With ωB97M-V//ωB97X-D3(BJ), we obtain for the gas-phase EI fragmentation pathway GeF<sub>2</sub>(NH<sub>2</sub>) + e⁻ → GeF(NH<sub>2</sub>) + F⁺ + 2e⁻ (remark: not checked against measurements) a thermochemical threshold E<sub>th</sub>(0 K) of 20.48 eV.
Calculations on the reaction O-Hf(NEtMe)3* + glycol → O-Hf(NEtMe)2(OCH2CH2OH)* + HNEtMe (co-reactant's ligand exchange; following O-H* + Hf(NEtMe)4 → O-Hf(NEtMe)3* + HNEtMe; the grafted Hf is bonded to one O and one OH of the surface) on hydroxylated α-cristobalite SiO<sub>2</sub>(101) with 4.9 single silanols per nm² (1.63 nm² slab cell) with r2SCAN+rVV10 (remark: not checked against measurements) yield an adsorption energy of the reactant before it reacts (negative values mean binding) of -1.06 eV, a reaction energy from separated reactants to separated products of -0.95 eV, an E(separated products, best site found) − E(separated reactants) of -1.33 eV, a reaction energy excluding product desorption (separated reactants to adsorbed products) of -1.88 eV and a ΔE<sub>des</sub> of the gaseous product of 0.93 eV.
With ωB97M-V//r2SCAN+rVV10, we obtain for the ligand transfer F* + Hacac → acac* + HF, which hands acac to a top Hf atom (originally bonded to 5 F and 1 O) on amorphous HfO2 with 6.7 F per nm² (1.19 nm² cell) (remark: not checked against measurements; one patch of a glass that a learned potential made; the surface is metastable, as it has a lower form) a ΔE<sub>ads</sub> before reaction (negative if bound) of -1.63 eV, an E(adsorbed products) − E(separated reactants) of -0.68 eV and an overall reaction energy for the lowest-energy surface structure found, separated reactants to separated products of -0.57 eV.
With r2SCAN+rVV10, we obtain for Si-doped m-ZrO<sub>2</sub> (P21/c), 6.25 cat% Si (in-plane lattice fixed to the polar phase's (001) plane at -3% biaxial strain, most stable orientation of this phase, one Zr<sub>30</sub>Si<sub>2</sub>O<sub>64</sub> special quasirandom structure) a mean Z* of Si of 4.37 e, a mean Z* of Zr of 5.26 e and a mean Z* of O of -2.60 e.
With optB88-vdW//rev-vdW-DF2, we obtain for the surface reaction SiClCH2CHCH2* → SiCH2CHCH2* + Cl* on the Ni-terminated δ-Ni2Si(100) surface (axes b < a < c) (remark: not checked against measurements) a reaction energy at infinite separation of the adsorbed species of -0.16 eV.
Calculations on the reaction MoO<sub>2</sub>Cl<sub>2</sub>* + SiH<sub>3</sub>* → MoO<sub>2</sub>Cl* + SiH<sub>3</sub>Cl* on the Si-terminated Mo<sub>3</sub>Si(110) surface with harmonic transition-state theory on rev-vdW-DF2 (remark: this method missed its lab check on barriers) yield a log10 k<sub>fwd</sub> (s⁻¹ per site, unit coverages) at 200 °C of 3.0, a log10 k<sub>fwd</sub> (s⁻¹ per site, unit coverages) at 300 °C of 4.7, a log10 k<sub>fwd</sub> (s⁻¹ per site, unit coverages) at 400 °C of 5.9 and a 300 °C reverse rate constant per site at unit coverages, log10(k/s⁻¹) of 2.6.
With HSE06 (relaxed in HSE06), we obtain for an interstitial N<sub>2</sub> molecule in amorphous In-Ga-Zn oxide (In:Ga:Zn = 4:2:3) (at a site beside a void where it rests at charge 0 as an N2 molecule, with N bonded to Zn at 2.42 Å, and N bonded to Zn at 2.27 Å, Fermi level at the conduction band minimum, against N2 gas) (remark: a learned potential made the glass; not checked against measurements; without dispersion; one site in one model) a charged-state formation energy (q = 0) of 1.69 eV.
Measurements on CdSe (P63mc) find a defect level above the valence band of 1.69 eV (for Ti, donor (0/+), substitutional on cation site). With r2SCAN+rVV10 with HSE06 band edges, we obtain for Ti<sub>Cd</sub> in wurtzite CdSe (remark: spin-orbit coupling matters here, and is left out; less sure for a partly filled d or f shell; this method missed its lab check) a transition level ε(+2/+1) measured from the VBM of 0.79 eV, a transition level ε(+2/+1) measured down from the CBM of 0.79 eV, a transition level ε(+1/0) measured from the VBM of 1.51 eV and a transition level ε(+1/0) measured down from the CBM of 0.08 eV.
Calculations on adsorbed CH<sub>3</sub>C on the Co/Si-terminated (100) surface of CoSi (simulation cell of 1.17 nm² in the surface plane) with optB88-vdW//rev-vdW-DF2 (remark: not checked against measurements; the surface itself rearranges; lies above a mixture of thinner and denser layers in rev-vdW-DF2) yield an adlayer formation energy per adsorbate at 9.4/nm², with gaseous CH<sub>4</sub> and H<sub>2</sub> as reference states of 2.51 eV.
With r2SCAN+rVV10, we obtain for an unsupported ultrathin film of alpha-phase Al<sub>2</sub>O<sub>3</sub> (corundum, R-3c) consisting of 8 cation layers parallel to (0001) (Miller indices refer to a 4.8 × 4.8 × 13.0 Å cell, 1 O per 20 Å² cell on each surface replaced by 2 F each) (remark: not checked against measurements) a tensile surface stress along the 4.75 Å in-plane lattice vector (compression negative) of -1.11 N/m, a diagonal component of the surface stress tensor perpendicular to the 4.75 Å lattice vector (tension taken as positive) of -0.22 N/m and a shear surface stress abs(f<sub>12</sub>) (axis 1 along the 4.75 Å lattice vector) of 0.92 N/m.
Calculations on the reaction Rh(acac)(cod)* → Rh(CH3C(O)CHC(CH2)O)(cod)* + H* on Rh(211) (acac: acetylacetonate, cod: 1,5-cyclooctadiene) with harmonic transition-state theory on RPBE//rev-vdW-DF2 yield a log10 k<sub>fwd</sub> (s⁻¹) at 200 °C of 8.5, a log10 k<sub>fwd</sub> (s⁻¹) at 300 °C of 9.2, a log10 k<sub>fwd</sub> (s⁻¹) at 400 °C of 9.7, a 300 °C reverse rate constant per site at unit coverages, log10(k/s⁻¹) of 2.8 and a base-10 logarithm of the reactive sticking coefficient at 300 °C of -11.1.
Calculations on the fragmentation pathway [Zn(GeH<sub>3</sub>)Cl]⁺ → Zn(GeH<sub>3</sub>) + [Cl]⁺ (gas phase) with ωB97M-V//ωB97X-D3(BJ) (remark: not checked against measurements) yield a dissociation energy D_0 of 7.79 eV.